First-principles data

Formula	Symmetry	Case	Theory	Remark	Result
TaTiB$_{3}$	No. 63	v$_\text{B}^{0}$ defect (site 3 of 3), 50-atom cell	DFT-r2SCAN	-	avg. 1NN radial relaxation around the defect (+ outward, − inward) 0.035 Å; max. displacement of host atoms 0.057 Å
Mg2RhIn3	Pmma	neutral In vacancy (8-fold site), 24-atom cell	DFT-r2SCAN	-	avg. 1NN radial relaxation around the defect (+ outward, − inward) -0.135 Å; max. displacement of host atoms 0.352 Å
Sr4AuN2I	R-3m	neutral Sr vacancy (site 2 of 2), 32-atom cell	DFT-r2SCAN	-	avg. 1NN radial relaxation around the defect (+ outward, − inward) 0.208 Å; max. displacement of host atoms 0.653 Å
IrLaCa$_{2}$Sr	No. 123	v$_\text{Ca}^{0}$ defect (site 2 of 2), 30-atom cell	DFT-r2SCAN	-	avg. 1NN radial relaxation around the defect (+ outward, − inward) -0.270 Å; max. displacement of host atoms 2.033 Å
AlZr$_{5}$C$_{2}$	No. 187	v$_\text{C}^{0}$ defect, 32-atom cell	DFT-r2SCAN	-	avg. 1NN radial relaxation around the defect (+ outward, − inward) 0.068 Å; max. displacement of host atoms 0.070 Å
YSc4CuS8	R3m	neutral S vacancy (next to 4 Sc), 28-atom cell	DFT-r2SCAN	-	avg. 1NN radial relaxation around the defect (+ outward, − inward) -0.049 Å; max. displacement of host atoms 0.195 Å
Sn$_{2}$Au$_{3}$Ca$_{2}$	No. 12	Ca$_\text{Sn}^{0}$ defect (13-fold site), 42-atom cell	DFT-r2SCAN	-	avg. 1NN radial relaxation around the defect (+ outward, − inward) 0.025 Å; max. displacement of host atoms 0.209 Å
Fe$_{6}$BSi$_{2}$	No. 157	v$_\text{Si}^{0}$ defect, 27-atom cell	DFT-r2SCAN	-	avg. 1NN radial relaxation around the defect (+ outward, − inward) -0.002 Å; max. displacement of host atoms 0.148 Å
IrMn$_{8}$Nb$_{3}$	No. 156	v$_\text{Nb}^{0}$ defect (next to 1 Ir, 12 Mn and 3 Nb), 36-atom cell	DFT-r2SCAN	-	avg. 1NN radial relaxation around the defect (+ outward, − inward) -0.042 Å; max. displacement of host atoms 0.201 Å
LiF2H	R-3m	neutral H vacancy, 32-atom cell	DFT-r2SCAN	-	avg. 1NN radial relaxation around the defect (+ outward, − inward) -0.139 Å; max. displacement of host atoms 0.139 Å
LaPd3S4	Pm-3n	neutral La vacancy, 32-atom cell	DFT-r2SCAN	-	avg. 1NN radial relaxation around the defect (+ outward, − inward) -0.002 Å; max. displacement of host atoms 0.045 Å
Ca2HfPt7P3	I-4m2	neutral Hf-on-Ca antisite, 26-atom cell	DFT-r2SCAN	-	avg. 1NN radial relaxation around the defect (+ outward, − inward) -0.020 Å; max. displacement of host atoms 0.066 Å
Mo$_{5}$WTa	No. 107	v$_\text{Mo}^{0}$ defect (site 5 of 5), 35-atom cell	DFT-r2SCAN	doubtful: the result may have an error that comes from the set-up or the analysis	avg. 1NN radial relaxation around the defect (+ outward, − inward) -0.026 Å
YGe$_{2}$TaO$_{8}$	No. 82	Ta$_\text{Ge}^{0}$ defect (site 1 of 2), 24-atom cell	DFT-r2SCAN	-	avg. 1NN radial relaxation around the defect (+ outward, − inward) 0.118 Å; max. displacement of host atoms 0.148 Å
Pd12Sn3Bi	P4/mmm	neutral Pd-on-Sn antisite (site 2 of 2), 32-atom cell	DFT-r2SCAN	-	avg. 1NN radial relaxation around the defect (+ outward, − inward) -0.004 Å; max. displacement of host atoms 0.090 Å
Sc3InAl2N6	P2/m	neutral N vacancy (next to 4 Al and 2 Sc), 24-atom cell	DFT-r2SCAN	-	avg. 1NN radial relaxation around the defect (+ outward, − inward) 0.038 Å; max. displacement of host atoms 0.103 Å